Computed values

Compound  System  Theory  Remark  Energy relative to the polar form [meV per 4-atom cell]
SnS-type SnTe monolayer  in a form that is relaxed from a start with the two planes slid opposite ways, and the metals close together between the chalcogens, on the polar form's lattice  PBEsol  not checked against measurements; it has no polar well  251.10